Computed values

* (100) tetragonal Zr3Al2 surface in P4_2/mnm, film thickness 11.4 Å: DFT (r2SCAN) surface energy per unit area 2.01 J/m^2
* (11-20) rhombohedral Y2SnC surface in R-3m, film thickness 7.2 Å: hybrid DFT (HSE06) (remark: doubtful: it includes the strain energy of another functional's geometry) surface energy per unit area 1.25 J/m^2
* (101) tetragonal Ti2Ni2Al surface in P4/mbm, film thickness 9.6 Å: DFT (PBEsol) surface energy per unit area 2.33 J/m^2
* (11-20) rhombohedral Cd4ZnSeTe4 surface in R3m, film thickness 4.5 Å: DFT-LDA (remark: doubtful: it includes the strain energy of another functional's geometry) surface energy per unit area 0.34 J/m^2